ordered Ba₂Ge₀.₅Si₀.₅S₄(110) surface in Pmc2₁, No. 26, top layer 2 S (out of Ba₂GeSiS₄), then Ba₂GeSiS₂ (out of Ba₂GeSiS₄) and 3 S
functional: r²SCAN+rVV10
occupied surface-state level above the bulk VBM: 0.81 eV
unoccupied surface-state depth (Ec − Ess): 0.14 eV
tensile surface stress τ averaged over in-plane directions: 0.2 N/m

BaUSi₂O₈(010) surface in Cmcm, No. 63, top layer O, then Ba
functional: r²SCAN
occupied surface-state level above the bulk VBM: 0.67 eV
unoccupied surface-state depth (Ec − Ess): 0.16 eV
tensile surface stress τ averaged over in-plane directions: -1.3 N/m

WO3 in Pbcn, (110) surface, ending in WO0.5 (out of WO) over 0.5 O (out of WO) and 2 O
functional: r²SCAN
occupied surface-state level above the bulk VBM: 0.21 eV
tensile surface stress τ averaged over in-plane directions: 2.6 N/m

ordered Mg₀.₂₅Hg₀.₇₅Se(101) surface in I4̄2m, No. 121, top layer a half layer of Hg, then Se and Hg
functional: r²SCAN+rVV10
occupied surface-state level above the bulk VBM: 0.39 eV
tensile surface stress τ averaged over in-plane directions: 0.1 N/m